OH-terminated α-cristobalite SiO2(101) bearing 4.9 single Si–OH groups per square nanometer, adsorbed product of the step O-Hf(NEtMe)3* + O3 → O-Hf(NEtMe)2(NMeCHMe-OOOH)* (earlier: Hf(NEtMe)4 binds at O-H and loses NEtMe as HNEtMe), adsorbate coverage of 0.61 per nm² by r²SCAN on r²SCAN+rVV10 geometries (remark: the product may have lower forms) → vacuum-level shift upon adsorption (vs. the adsorbate-free surface) -0.43 eV
a-Al2O3 functionalized with OH at 7.2 groups/nm², intact adsorbed acetone, adsorbate coverage of 0.90 per nm² by r²SCAN on r²SCAN+rVV10 geometries (remark: one small patch, and a learned potential made the glass; the surface is metastable, as it has a lower form) → vacuum-level shift upon adsorption (vs. the adsorbate-free surface) -1.00 eV
a-InGaZnO4 functionalized with OH at 6.9 groups/nm², adsorbed product of the step O-H* + O-GaMe2* → (O)2GaMe* + CH4 (earlier: GaMe3 binds at O-H and loses Me as CH4), adsorbate coverage of 0.86 per nm² by r²SCAN on r²SCAN+rVV10 geometries (remark: one small patch, and a learned potential made the glass; the surface is metastable, as it has a lower form; the product may have lower forms) → vacuum-level shift upon adsorption (vs. the adsorbate-free surface) 0.15 eV
β-Si3N4(0001) with 6.0 NH2 and 6.0 NH per nm², adsorbed product of the step Hf-N-H* + BCl3 → Hf-N-BCl2* + HCl (earlier: HfCl4 binds at N-H and loses Cl as HCl, then NH3 replaces the grafted group's Cl with NH2, releasing HCl (three times)), coverage 0.67 per nm² by r²SCAN on r²SCAN+rVV10 geometries (remark: the product may have lower forms) → vacuum-level shift upon adsorption (vs. the adsorbate-free surface) 1.43 eV